Computed values

We ran r²SCAN on an O atom (bonded to 1 In and 2 Ga; 3.91 Å from the defect) at an O vacancy holding two H (charge +2; as one H on metal and a hydroxyl; the missing O was bonded to 3 Zn; nearest metals Zn at 1.8 Å, Zn at 2.2 Å, Zn at 2.5 Å, Zn at 3.2 Å and In at 3.7 Å) in a-InGaZnO4 obtained at a quenching rate of 270 K ps⁻¹ (remark: such values missed their lab check; a learned potential made the glass) and found that its quadrupole coupling C_Q of ¹⁷O is 4.64 MHz and its field-gradient asymmetry η is 0.49.